* Sm(IO3)3 in P21/c, F on O's site, site 4e at 0.36 0.66 0.05: r2SCAN with HSE06 band edges no. of unpaired electrons for defect charge +1 0.00, no. of unpaired electrons for defect charge 0 1, no. of unpaired electrons for defect charge -1 0.00
* ordered Mg0.5Cd0.5GeAs2 in I-4, point defect V_As: r2SCAN+rVV10 with HSE06 band edges zero-phonon line for electron capture in charge state 0 0.72 eV, lattice relaxation energy for electron capture by the 0 charge state 0.18 eV, average phonon energy ⟨ħω⟩ for electron trapping at a defect of charge 0 21 meV, lower-bound Huang-Rhys factor for capture of an electron by the defect with charge 0 8.8, classical barrier for nonradiative electron capture in the 0 charge state 0.39 eV, luminescence peak if a centre of charge 0 captures an electron radiatively 0.53 eV
* TaGaSr2O6 in I4/m, point defect Mg_Ga: HSE06 hybrid DFT (remark: further charges may be stable) (+1/−1) transition level above the valence band 0.40 eV, (+1/−1) transition level below the conduction band 5.27 eV
* AlAu4Mg in C2/m, (20-1) face, half a layer of Au termination above Mg and, on the other side, half a layer of Au termination above Au and Al: r2SCAN meta-GGA γ_avg 1.18 J/m2, mean tensile surface stress τ (in-plane average) 1.3 N/m
* SiC, interstitial copper diffusion, 3C, q=+1: RPA+ on HSE06's orbitals (remark: this method missed its lab check) 3D migration barrier 1.71 eV
* RuNbSb half-Heusler, (110) face, RuNbSb termination above RuNbSb: r2SCAN meta-GGA theoretical E_gap at the surface 0.14 eV
* ordered Mg0.5Hg0.5SnP2 in I-4, point defect V_Hg: HSE06 hybrid DFT (remark: further charges may be stable) (+2/+1) double donor level above the valence band 0.50 eV, (+2/+1) double donor level below the conduction band 0.85 eV, (+1/−2) transition level above the valence band 0.65 eV, (+1/−2) transition level below the conduction band 0.70 eV
* V2ScBiO8 in P-3m1, (11-20) face, 2 O termination above BiScV2O4: r2SCAN meta-GGA vertical relaxation of surface oxygen (negative towards the centre of the slab) -0.13 Å
* Cu2Sr4O7 in P21/c, point defect Li_Sr, site 4e at 0.29 0.22 0.21: HSE06 hybrid DFT (remark: further charges may be stable) (+1/−1) transition level above the valence band 0.73 eV, (+1/−1) transition level below the conduction band 1.45 eV
* RuSbS in P21/c, (010) surface, ending in SbS over Ru, from the bulk band edges: r2SCAN meta-GGA E_vac − E_VBM 5.24 eV
* wurtzite GaN in P63mc, Mg on Ga's site next to O on N's site: HSE06 hybrid DFT E_bind (energy released on pairing) for Fermi energy at the valence band edge 0.85 eV, E_bind (energy released on pairing) for Fermi energy at mid-gap 0.98 eV, E_bind (energy released on pairing) for Fermi energy at the conduction band edge 0.98 eV, E_bind (energy released on pairing) for neutral pair from neutral constituents 4.04 eV
* LaMg2ZnP3 in P63/mmc, (0001) surface, ending in half a plane of ZnP over Mg: r2SCAN meta-GGA vertical relaxation of surface zinc (negative towards the centre of the slab) 0.19 Å, vertical relaxation of surface phosphorus (negative towards the centre of the slab) -0.56 Å